First-principles data

ilmenite-type LiAsO₃ in R3̄, No. 148
functional: HSE06@PBE
calculated Eg (direct): 5.762 eV